DFT results

According to r2SCAN+rVV10, Pt/Rh(100) (single adatom) (remark: the program warned about an electronic state) has a shortest adatom–Rh bond length at the global-minimum site of 2.58 Å, a height above the topmost atom of the clean surface at the most stable adsorption site of 1.73 Å, a QTAIM (Bader) charge at the minimum-energy site of -0.28 e and an adatom local spin magnetic moment, magnitude, by Hirshfeld analysis at the energetically most favorable site of 0.00 Bohr magnetons.